Calculated properties

β-Si3N4 (P6_3/m), mercury-for-silicon substitution, charge -3, spin 1/2, about Cs symmetry, nucleus: N with 3 Si at 1.72 to 1.77 Å, 3.09 Å from the atom with the most spin, mean of 2 alike by HSE (remark: this charge is never the stable one) -> spin-up minus spin-down p occupation in the atom's PAW sphere 0.009 electrons
OH-terminated MgO(111) with a bridging OH density of 13.1 nm⁻², Mg atom (in C5H5MgO3; bonded to C, and to 3 O of the surface) of the adsorbed product of the step O-Mg(C5H5)* + O3 → O-Mg(C5H5O3)* (earlier: MgCp2 binds at O-H and loses Cp as CpH), surface coverage 1.09 nm⁻² by r²SCAN ΔSCF on r²SCAN+rVV10 geometries (remark: not checked against measurements; the product may have lower forms) -> core-level Mg 2p3/2 binding-energy shift relative to Mg bonded to 10 C in gaseous MgCp2 -4.50 eV, initial-state part of the Mg 2p3/2 shift (relative to Mg bonded to 10 C in gaseous MgCp2) -3.68 eV, final-state (screening) part of the Mg 2p3/2 shift (relative to Mg bonded to 10 C in gaseous MgCp2) -0.82 eV
O3 adsorbed on zinc-blende ZnS(110), with one H2S for each top Zn, a third of them split into SH and H, coverage 0.82 per nm², intact by r²SCAN+rVV10 (remark: not checked against measurements; at best metastable, as a reacted form is lower in r2SCAN+rVV10) -> E_ad (negative values indicate attraction to the surface) -0.49 eV
AlN, ruthenium-for-aluminum substitution, charge -1, spin 1, about C3v symmetry, nucleus: Al with 4 N at 1.82 to 1.90 Å, 3.15 Å from the atom with the most spin, mean of 6 alike by PBEsol on HSE06 geometries (remark: the ground state is unsure; the isotropic part lacks core polarization) -> isotropic component of the aluminum-27 hyperfine interaction 8.53 MHz, axial part b of the aluminum-27 hyperfine interaction (A∥ = A_iso + 2b) -0.69 MHz
amorphous mixed oxide of indium, gallium and zinc in the atomic proportions 1:3:6, Zn atom (with a share of the trapped electrons; neighbours O at 1.98, 2.01 and 2.16 Å; nearest metal Zn at 2.55 Å; 1.67 Å from the defect) at an O vacancy (charge 0; the missing O was bonded to 1 In, 1 Ga and 2 Zn; nearest metals Zn at 1.6 Å, Zn at 1.7 Å, In at 2.2 Å, Ga at 2.4 Å and Zn at 2.8 Å) by r²SCAN (remark: such values missed their lab check; a learned potential made the glass) -> QCC C_Q for Zn-67 21.1 MHz, electric-field-gradient (EFG) asymmetry η 0.46
amorphous ternary oxide containing gallium and zinc in a mole ratio of 2 to 1, O atom (bonded to 2 Ga and 1 Zn at 1.80 to 1.99 Å), defect-free, melt-quenched sample 5 by LAK on r²SCAN geometries (remark: such values missed their lab check; a learned potential made the glass) -> ¹⁷O QCC (C_Q) 4.87 MHz
5-coordinate surface site on α-AlF3(01-12), ligand transfer F* + TiCl4 → Cl* + TiFCl3, which hands Cl to a top Al atom (originally bonded to 5 F; already with 1 Cl in place of as many F), 1.92 nm² supercell by rev-vdW-DF2//r²SCAN+rVV10 (remark: not checked against measurements) -> adsorption energy before reaction (negative if bound) -1.25 eV
gas-phase dissociative ionization e⁻ + AlMe2(acac) → AlMe(acac) + CH3⁺ + 2 e⁻, acac: acetylacetonato by CCSD(T)//ωB97X-D3(BJ) (remark: not checked against measurements) -> thermodynamic threshold (T = 0 K) 13.56 eV
amorphous ternary oxide containing indium and gallium in a mole ratio of 1 to 2, O atom (neighbours Ga at 1.80 Å (which has 4 O), Ga at 1.86 Å (4 O), In at 2.22 Å (5 O)), defect-free, melt-quenched sample 8 by r²SCAN ΔSCF (remark: not checked against measurements; a learned potential made the glass) -> XPS chemical shift ΔE_b of the O 1s level relative to its mean in the defect-free film -0.20 eV
clean Rh(111) surface, N atom (bonded to 2 C and Hf) of intact adsorbed HfCp(NMe2)3, surface coverage 1.01 nm⁻² by r²SCAN on r²SCAN+rVV10 geometries (remark: partly dissociated, with a bond stretched by over 18%) -> net Bader charge of the nitrogen atom in the ground state -1.28 e
atomic F on the Cu(111) surface, the most weakly bound atom of an adsorbed layer of 5.9 F atoms/nm² (3 per cell), with the others left on the surface, most stable site by rev-vdW-DF2 -> vertical offset of F above the highest atoms of the clean substrate 1.44 Å, F–Cu NN distance 2.08 Å, distance from F to its nearest F neighbor in the adlayer 4.41 Å, Bader effective charge of F -0.67 e
amorphous ternary oxide containing indium and zinc in a mole ratio of 1 to 5, Zn atom (bonded to 3 O; to 4 O without the defect; 2.61 Å from the defect) at an O vacancy with one H 2.6 Å away (charge +1; as H on metal; the missing O was bonded to 1 In and 3 Zn; the metals nearest to the vacant site are Zn at 2.4 Å, Zn at 2.6 Å, Zn at 2.7 Å, In at 2.9 Å and Zn at 3.1 Å) by LAK on r²SCAN geometries (remark: such values missed their lab check; a learned potential made the glass; includes a lasting rearrangement of the glass) -> QCC C_Q for Zn-67 56.9 MHz
fluorinated bixbyite In2O3(111), with 3.4 F per nm², ligand transfer F* + SnCl4 → Cl* + SnFCl3, which hands Cl to a top In atom (originally bonded to 3 O and 3 F), 1.78 nm² cell by transition-state theory on rev-vdW-DF2//r²SCAN+rVV10 (remark: r2SCAN+rVV10 missed its lab check on barriers; a higher saddle may lie on the way; the barrier may be largely the molecule's release from another site; the products lie above the transition state; the reagent may bind far more strongly at the surface's O) -> common logarithm of the elementary-step rate constant in s⁻¹ at 150 °C, referenced to the adsorbed state -1.6, common logarithm of the elementary-step rate constant in s⁻¹ at 250 °C, referenced to the adsorbed state 1.3, common logarithm of the elementary-step rate constant in s⁻¹ at 350 °C, referenced to the adsorbed state 3.3
amorphous As2Se3, one N2 molecule, at one cell's lowest site, centred 2.84 Å from the nearest atom of the undisturbed glass, closest contact N to Se 3.15 Å by r²SCAN on r²SCAN+rVV10 geometries (remark: not checked against measurements; a learned potential made the glass) -> solution energy (relative to the free gas, negative if bound) 0.20 eV
beta-Ga2O3 (C2/m), Mg on Ga's site next to Si on Ga's site, charge +1, spin 1/2, on the Ga site with 4 O at a mean 1.84 Å and the Ga site with 6 O at a mean 2.00 Å, about C1 symmetry, nucleus: O with 3 Ga at 1.85 to 1.94 Å, 2.72 Å from the atom with the most spin by DD-PBE0 on HSE06 geometries -> isotropic ¹⁷O hyperfine constant A_iso -8.99 MHz, ¹⁷O anisotropic hfi parameter (A∥ − a)/2 -7.67 MHz, ¹⁷O NQCC 6.81 MHz, net unpaired spin inside the atomic Voronoi polyhedron 0.041 electrons
interstitial H near the Al2O3–InAs(001) interface (In-terminated InAs), 7.1 Å into the InAs from interface 1, the upper cation-terminated (001) face of InAs against Al2O3, bonded to 1 As at charge +1, bonded to 1 In at charge -1 by TASK (remark: one site in one model; shallow levels aren't counted) -> stable charge state across the InAs band gap 1 e